Task: estimate the r2SCAN result for Mo<sub>2</sub>NaK<sub>3</sub>O<sub>8</sub> (C2/c, No. 15).
Answer: net moment 0.00 μB per atom